Calculated properties

rev-vdW-DF2 run on Sn2SSe (P21/m, no. 11) finished: average Sn-site bond length (3 nearest neighbors) = 2.746 Å
rev-vdW-DF2 run on Sn4SSeTe2 (Pm) finished: average Sn-site bond length (3 nearest neighbors) = 2.878 Å
rev-vdW-DF2 run on Sn4SSe3 (Pm, no. 6) finished: average Sn-site bond length (3 nearest neighbors) = 2.780 Å
rev-vdW-DF2 run on Sn4SSe2Te (Pm) finished: average Sn-site bond length (3 nearest neighbors) = 2.826 Å